First-principles data

| Formula | Symmetry | Functional | Net moment [μB per atom] |
|---|---|---|---|
| TiGa2Sn2 | P4/nmm | DFT-r2SCAN | 0.00 |
| SnTi2O5 | P21, monoclinic | r2SCAN+rVV10 | 0.00 |